Computed values

TM predicts that Mg2SeBr2 (P-3m1) has a hole conductivity effective mass (directional harmonic mean) of 0.555 mₑ.